Simulation summary

tetragonal SrTiO$_3$, ε$_{biax}$ = +0.75% in the (001) plane
functional: PET-OMat-S (machine-learned potential)
min. optical phonon freq. at Γ (imag. as negative): -166.5 cm^-1

monoclinic FeNiP$_2$Br$_2$ (space group Pm, monoclinic), ε$_{biax}$ = -3.6% in the (001) plane
functional: r2SCAN meta-GGA
remark: doubtful: it relaxed to a cell whose proportions differ from the given one's by over 8%
theoretical band gap E$_g$: 0.00 eV

ordered W$_{0.25}$Mo$_{0.75}$S$_{0.25}$Se$_{1.75}$, atomically thin sheet, in-plane strain: +2%, biaxial
functional: LAK
remark: doubtful
EA: 4.41 eV

orthorhombic AuBiBr$_4$ (space group Cmmm, orthorhombic)
functional: PBE+D3(BJ)
volume: 32.7 A^3/atom

CdZn3S3Te (space group P3m1)
functional: PET-OMAD-S (machine-learned potential)
Voigt–Reuss–Hill shear modulus: 24.23 GPa
VRH Young's modulus: 64.27 GPa
elastic stiffness constant C$_{11}$: 95.42 GPa
elastic stiffness constant C$_{12}$: 47.17 GPa
elastic stiffness constant C$_{13}$: 37.06 GPa
elastic stiffness constant C$_{33}$: 123.0 GPa

rhombohedral Ru$_2$PdNi$_2$Si$_{10}$ (space group R3m, rhombohedral)
functional: SCAN
N(E) within ~0.4 eV of E$_F$: 0.292 states/eV per atom

tetragonal La$_2$NiAlO$_6$ (space group P4/mmm, tetragonal)
functional: CHGNet 0.3.0 (machine-learned potential)
K$_0$: 152 GPa

monoclinic MgSnO$_2$ (space group Pm, monoclinic)
functional: DFT-LDA
remark: doubtful: it includes the strain energy of another functional's geometry
enthalpy of formation: -1.83 eV/atom

rhombohedral InGaO$_3$ (space group R3c, rhombohedral), shear strain of +5.4% between the [1$\bar{1}$00] and [11$\bar{2}$0] directions
functional: DFT (PBEsol)
electron effective mass: 0.18 m0

rhombohedral graphite (C), initial space group C2/m
functional: rev-vdW-DF2
energy per atom referenced to the P63/mmc structure: 0.16 meV per atom

orthorhombic PdPt$_2$Te$_3$ (space group Cmc2$_1$, orthorhombic), ε$_{biax}$ = -2% in the (001) plane
functional: PET-OMat-S (machine-learned potential)
strain energy: 7.337 meV per atom
average in-plane stress (tensile positive): -2.570 GPa

monoclinic Cu$_2$Ag$_5$In$_3$ (space group Pm, monoclinic), under 3 GPa pressure
functional: PBE+D3
N(E) within ~0.2 eV of E$_F$: 0.319 states/eV per atom

monoclinic GdGa$_3$O$_6$ (space group Cm, monoclinic), at the lattice parameters of InGa$_3$O$_6$
functional: DFT (PBE)
remark: without LO-TO splitting
highest optical phonon frequency at Γ: 780 cm^-1

trigonal Sn$_3$Ge$_2$Si (space group P3m1, trigonal)
functional: MACE-MPA-0 (machine-learned potential)
remark: without LO-TO splitting
highest optical phonon frequency at Γ: 303 cm^-1

hexagonal SrHfO$_3$ (space group P6$_3$/mmc, hexagonal), at the lattice parameters of SrTiO$_3$
functional: DFT (PBEsol)
remark: doubtful
hole conductivity effective mass (directional harmonic mean): 1.062 m0

trigonal Ge$_2$SbGaTe$_5$ (space group P3m1, trigonal)
functional: DFT-LDA
volume: 26.4 A^3/atom

Ba2ZrRuO6 (space group Fm-3m)
functional: SevenNet-0 (machine-learned potential)
remark: without LO-TO splitting
highest optical phonon frequency at Γ: 736 cm^-1

trigonal In$_5$AlP$_3$As$_3$ (space group P3m1, trigonal)
functional: HSE06@PBE
theoretical band gap E$_g$: 1.04 eV

tetragonal LaC$_2$ (space group I4/mmm, tetragonal), at the lattice parameters of YC$_2$
functional: DFT (PBEsol)
remark: without LO-TO splitting
highest optical phonon frequency at Γ: 1744 cm^-1

Co2Ni2GeSi3 (space group Pm), -4.5% biaxial strain in the (100) plane
functional: DFT (PBEsol)
a-axis length: 5.481 Å
b lattice parameter: 3.013 Å
unit-cell parameter c: 5.528 Å
theoretical density: 7.135 g/cm³
average nearest-neighbour interatomic distance: 2.260 Å
shortest Si–neighbor distance in the first coordination shell: 2.233 Å

tetragonal ordered Ba$_{0.5}$Sr$_{0.5}$Hf$_{0.5}$Zr$_{0.5}$O$_3$ (space group P4/nmm, tetragonal)
functional: SevenNet-l3i5 (machine-learned potential)
enthalpy of formation: -3.29 eV/atom

wurtzite BeO, under uniaxial strain of -3% in the [0001] direction
functional: DFT (PBEsol)
min. optical phonon freq. at Γ (imag. as negative): 332.2 cm^-1
relative permittivity ε$_r$ (electronic contribution, averaged over directions): 3.118
experiment: unstrained BeO (P63mc): electronic permittivity = 2.95 (square of refractive index)

trigonal Pb$_2$ZnSe$_3$ (space group P$\bar{3}$m1, trigonal)
functional: PET-MAD-S 1.6 (machine-learned potential)
enthalpy of formation: -0.60 eV/atom

monoclinic ordered Mg$_{0.5}$Zn$_{0.5}$B$_2$C$_2$ (space group P2/m, monoclinic)
functional: SevenNet-0 (machine-learned potential)
volume: 9.4 A^3/atom

rhombohedral Li$_4$MnCo$_3$O$_8$ (space group R$\bar{3}$m, rhombohedral)
functional: HSE06 hybrid DFT
largest local magnetic moment (spin contribution): 1.963 μ_B

Ti2Ni21B6 (space group Fm-3m)
functional: DFT (PBE)
largest local magnetic moment (spin contribution): 0.000 μ_B

monoclinic NaY$_2$ScS$_4$ (space group C2/m, monoclinic), under uniaxial strain of -3% in the [010] direction
functional: DFT (PBE)
a-axis length: 12.94 Å
b lattice parameter: 3.756 Å
unit-cell parameter c: 6.801 Å
theoretical density: 3.832 g/cm³
average nearest-neighbour interatomic distance: 2.686 Å
shortest Na–neighbor distance in the first coordination shell: 2.759 Å

theta-TaN
functional: optB88-vdW
remark: without LO-TO splitting
highest optical phonon frequency at Γ: 527 cm^-1

cubic ordered RbTa$_{0.5}$Nb$_{0.5}$O$_3$ (space group Fm$\bar{3}$m, cubic)
functional: MACE-MPA-0 (machine-learned potential)
K$_0$: 169 GPa

orthorhombic TiAl (space group Pnma, orthorhombic)
functional: DFT (PBE)
volume: 16.3 A^3/atom

tetragonal Sc$_2$YN$_3$ (space group I4/mmm, tetragonal)
functional: DFT (PBE)
remark: doubtful: the gap is so narrow that the bands may be crossed or inverted
theoretical direct gap E$_g$,dir: 0.317 eV

Hf3Zr5N8 (space group P-6m2), P-6m2 order with 38% unlike pairs
functional: MACE-MPA-0 (machine-learned potential)
K$_0$: 244 GPa